Calculated properties

Compound  System  Method  Remark  Result
reaction Rh(acac)(cod)* → Rh(cod)* + acac* on Rh(111) precovered with 4.5 C2H5 per nm²  1.57 nm² cell, acac: acetylacetonate, cod: 1,5-cyclooctadiene  optB88-vdW//rev-vdW-DF2  the same calculation in rev-vdW-DF2 missed its lab check on clean surfaces' barriers; the barrier may be too high, as the path starts above the reactants' lowest state  activation barrier from the adsorbed reactant 1.70 eV; energy of the transition state relative to the gas-phase reactant 0.63 eV
decomposition of surface-bound CH3OH to surface-bound CH2OH and H on Mo(110) with 8.9 coadsorbed Cl atoms per nm²  1.12 nm² cell  RPBE//rev-vdW-DF2  the layer rearranges into a higher form than its reference, and a lower one may exist; the reactant is unbound in this method, so this means little  activation barrier from the adsorbed reactant 2.31 eV
decomposition of surface-bound RuOF4 to surface-bound RuF4 and O on Ru(0001) with 23.6 coadsorbed B atoms per nm²  1.02 nm² cell  rev-vdW-DF2  this method missed its lab check on clean surfaces' barriers; it may split as it lands; the layer has a lower arrangement that the search missed; the surface itself rearranges; the layer rearranges into a higher form than its reference, and a lower one may exist; the search may have missed a lower arrangement of the layer; further bonds break past the saddle  activation barrier from the adsorbed reactant 0.25 eV
reaction Ir(MeCp)(chd)* → Ir(cyclo[CH2CHCHCHCHCH])(MeCp)* + H* on Ir(211) precovered with 7.7 CO per nm²  1.82 nm² cell, chd: 1,3-cyclohexadiene  rev-vdW-DF2  this method missed its lab check on clean surfaces' barriers; an adsorbate's ring lies on the surface, and has nearly left its metal  activation barrier from the adsorbed reactant 0.02 eV